Calculated properties

PET-MAD-S 1.6 (machine-learned potential) gives a neutral Sb interstitial in InGa2AsSb2 in P3m1 (24-atom cell, from the pure elements) a formation energy E_f of 3.45 eV.
PET-OMat-S (machine-learned potential) gives an aluminum dopant on a cadmium site (Al_Cd) in cubic cadmium telluride (substituted fraction x = 1/16) a ΔE_sub of 0.32 eV.
WC predicts that Pb substituting for In in Ag3In2Sn in P4/mmm (1 in 8) has an average DOS within approximately ±0.4 eV of the Fermi level of 0.363 states/eV per atom.
RPBE predicts that the (11-20) surface of InGaAs2 in P3m1 (8.4 Å film) has an E_vac − E_CBM of 3.86 eV.